Computed values

- SiH(CH₃)₃(ads) → Si(CH₃)₃(ads) + H(ads) on acetylacetonate-covered Ir(111) (3.1 ligands/nm²), 1.61 nm² cell, acac: acetylacetonate: optB88-vdW//rev-vdW-DF2 (remark: the same calculation in rev-vdW-DF2 missed its lab check on clean surfaces' barriers; the layer has a lower arrangement that the search missed; the barrier may be too high, as the path starts above the reactants' lowest state; the layer rearranges into a higher form than its reference, and a lower one may exist; the search may have missed a lower arrangement of the layer; the clean surface's value is doubtful; the clean surface's cell may differ in width) energy of the transition state less that on the clean surface, both relative to the gas 1.14 eV
- reaction Ir(cyclo[CCHCHCHCH])* → Ir* + cyclo[CCHCHCHCH]* on Si-terminated IrSi(011) (axes b < a < c) precovered with 15.3 Si per nm², 1.57 nm² surface supercell: r2SCAN+rVV10//rev-vdW-DF2 (remark: the same calculation in rev-vdW-DF2 missed its lab check on clean surfaces' barriers; the saddle has no imaginary mode on a rigid slab; the layer is metastable) energy of the transition state less that on the clean surface, both relative to the gas -1.76 eV